CdS (P63mc) was studied in r²SCAN+rVV10, where its shear modulus of elasticity equals 16.1 GPa, its tensile modulus equals 44.4 GPa, its transverse contraction ratio equals 0.38, its ρ equals 4.79 g/cm³, its bulk modulus equals 63.0 GPa and its universal elastic anisotropy index equals 0.21. Experimentally, CdS (greenockite, P63mc) has a density of 4.9 g/cm³ (298 K, specific gravity). Experimentally, CdS (hexagonal, P63mc) has a shear modulus of 15 GPa (polycrystal, 293 K), a Young's modulus of 42 GPa (polycrystal, 293 K), a Poisson's ratio of 0.38 (polycrystal, 293 K) and a bulk modulus of 59 GPa (polycrystal, 293 K). SrFe(PO₄)₂ (P1̄) was studied in r²SCAN+U, where its shear modulus of elasticity equals 27.2 GPa, its tensile modulus equals 69.2 GPa, its transverse contraction ratio equals 0.27, its ρ equals 3.54 g/cm³, its bulk modulus equals 45.6 GPa and its universal elastic anisotropy index equals 1.4. Y₆AsP₂Se₃ (C2/m) was studied in r2SCAN meta-GGA, where its shear modulus of elasticity equals 55.3 GPa, its tensile modulus equals 136 GPa, its transverse contraction ratio equals 0.23, its ρ equals 5.28 g/cm³, its bulk modulus equals 83.5 GPa and its universal elastic anisotropy index equals 0.67. Na₄Al₃Ge₃O₁₂I sodalite was studied in r2SCAN meta-GGA, where its shear modulus of elasticity equals 25.0 GPa, its tensile modulus equals 65.5 GPa, its transverse contraction ratio equals 0.31, its ρ equals 3.05 g/cm³, its bulk modulus equals 57.8 GPa and its universal elastic anisotropy index equals 0.38. Within r2SCAN meta-GGA, BaIn₂(P₂O₇)₂ (C2/c) is found to have a shear modulus of elasticity of 41.1 GPa, a tensile modulus of 99.5 GPa, a transverse contraction ratio of 0.21, a ρ of 4.21 g/cm³, a bulk modulus of 54.7 GPa and a universal elastic anisotropy index of 0.83. Within r2SCAN meta-GGA, Ru2ZnB (Cmcm) is found to have a shear modulus of elasticity of 115 GPa, a tensile modulus of 297 GPa, a transverse contraction ratio of 0.29, a ρ of 9.83 g/cm³, a bulk modulus of 238 GPa and a universal elastic anisotropy index of 0.26. La3Cu2Al3 (Cmcm) was studied in r2SCAN meta-GGA, where its shear modulus of elasticity equals 26.6 GPa, its tensile modulus equals 67.4 GPa, its transverse contraction ratio equals 0.27, its ρ equals 5.63 g/cm³, its bulk modulus equals 48.0 GPa and its universal elastic anisotropy index equals 0.96. intermetallic NiCu₂Zn₅ (I4/mmm) was studied in r2SCAN meta-GGA, where its shear modulus of elasticity equals 41.4 GPa, its tensile modulus equals 113 GPa, its transverse contraction ratio equals 0.36, its ρ equals 8.51 g/cm³, its bulk modulus equals 134 GPa and its universal elastic anisotropy index equals 5.7. C₄H₉CdCl₃N₂O (P2₁/c) was studied in r²SCAN+rVV10, where its shear modulus of elasticity equals 6.6 GPa, its tensile modulus equals 17.4 GPa, its transverse contraction ratio equals 0.31, its ρ equals 2.23 g/cm³, its bulk modulus equals 15.1 GPa and its universal elastic anisotropy index equals 1.4. the titanium ruthenium silicide Ti₂RuSi₂ (P4/mbm) was studied in r2SCAN meta-GGA, where its shear modulus of elasticity equals 108 GPa, its tensile modulus equals 271 GPa, its transverse contraction ratio equals 0.26, its ρ equals 5.79 g/cm³, its bulk modulus equals 182 GPa and its universal elastic anisotropy index equals 0.28. Within r²SCAN+U, the magnesium aluminum vanadium oxide MgAl₄VO₈ (R3m) is found to have a shear modulus of elasticity of 104 GPa, a tensile modulus of 266 GPa, a transverse contraction ratio of 0.28, a ρ of 3.85 g/cm³, a bulk modulus of 201 GPa and a universal elastic anisotropy index of 0.51. Within r2SCAN meta-GGA, tetragonal Ru₂Sn₃ is found to have a shear modulus of elasticity of 63.8 GPa, a tensile modulus of 166 GPa, a transverse contraction ratio of 0.30, a ρ of 9.69 g/cm³, a bulk modulus of 139 GPa and a universal elastic anisotropy index of 0.39. Within r²SCAN+rVV10, Na₃SbSe₃ (P2₁3) is found to have a shear modulus of elasticity of 13.1 GPa, a tensile modulus of 33.2 GPa, a transverse contraction ratio of 0.27, a ρ of 4.00 g/cm³, a bulk modulus of 23.6 GPa and a universal elastic anisotropy index of 0.00. Within r2SCAN meta-GGA, intermetallic Sr₂CaZn₃ (P4/mmm) is found to have a shear modulus of elasticity of 19.5 GPa, a tensile modulus of 48.2 GPa, a transverse contraction ratio of 0.23, a ρ of 4.12 g/cm³, a bulk modulus of 30.2 GPa and a universal elastic anisotropy index of 0.22. the titanium niobium boride TiNbB₄ (I4̄m2) was studied in r2SCAN meta-GGA, where its shear modulus of elasticity equals 249 GPa, its tensile modulus equals 578 GPa, its transverse contraction ratio equals 0.16, its ρ equals 5.76 g/cm³, its bulk modulus equals 285 GPa and its universal elastic anisotropy index equals 0.06. Within r2SCAN meta-GGA, the lithium samarium germanide LiSmGe (P6̄2m) is found to have a shear modulus of elasticity of 45.9 GPa, a tensile modulus of 110 GPa, a transverse contraction ratio of 0.20, a ρ of 5.91 g/cm³, a bulk modulus of 60.3 GPa and a universal elastic anisotropy index of 0.26. intermetallic Ta₅Nb (Cmmm) was studied in r2SCAN meta-GGA, where its shear modulus of elasticity equals 61.7 GPa, its tensile modulus equals 168 GPa, its transverse contraction ratio equals 0.36, its ρ equals 15.3 g/cm³, its bulk modulus equals 198 GPa and its universal elastic anisotropy index equals 0.03. the tantalum rhodium gallium antimonide Ta₂Rh₂GaSb (I4̄2d) was studied in r2SCAN meta-GGA, where its shear modulus of elasticity equals 75.8 GPa, its tensile modulus equals 200 GPa, its transverse contraction ratio equals 0.32, its ρ equals 11.4 g/cm³, its bulk modulus equals 185 GPa and its universal elastic anisotropy index equals 0.16. Within r²SCAN+rVV10, (ClO2)BF4 (Cc) is found to have a shear modulus of elasticity of 11.4 GPa, a tensile modulus of 28.6 GPa, a transverse contraction ratio of 0.25, a ρ of 2.57 g/cm³, a bulk modulus of 17.9 GPa and a universal elastic anisotropy index of 1.2. Within r2SCAN meta-GGA, the scandium titanium nitride Sc₄TiN₅ (I4/mmm) is found to have a shear modulus of elasticity of 177 GPa, a tensile modulus of 422 GPa, a transverse contraction ratio of 0.19, a ρ of 4.52 g/cm³, a bulk modulus of 226 GPa and a universal elastic anisotropy index of 0.01. Within r²SCAN+U, the barium magnesium manganese oxide BaMg₄Mn₆O₁₅ (Im3̄m) is found to have a shear modulus of elasticity of 77.8 GPa, a tensile modulus of 196 GPa, a transverse contraction ratio of 0.26, a ρ of 4.72 g/cm³, a bulk modulus of 138 GPa and a universal elastic anisotropy index of 0.15. Within r2SCAN meta-GGA, intermetallic Au₂InAl₂ (P6₃/mmc) is found to have a shear modulus of elasticity of 28.0 GPa, a tensile modulus of 76.9 GPa, a transverse contraction ratio of 0.37, a ρ of 9.46 g/cm³, a bulk modulus of 102 GPa and a universal elastic anisotropy index of 2.0. Within r²SCAN+U, the barium nickel rhodium oxide Ba₂NiRhO₆ (Fm3̄m) is found to have a shear modulus of elasticity of 74.0 GPa, a tensile modulus of 189 GPa, a transverse contraction ratio of 0.27, a ρ of 6.84 g/cm³, a bulk modulus of 139 GPa and a universal elastic anisotropy index of 0.18. Within r2SCAN meta-GGA, the barium scandium tin oxide Ba₂Sc₂Sn₂O (I4/mmm) is found to have a shear modulus of elasticity of 29.7 GPa, a tensile modulus of 71.9 GPa, a transverse contraction ratio of 0.21, a ρ of 5.27 g/cm³, a bulk modulus of 39.2 GPa and a universal elastic anisotropy index of 1.4.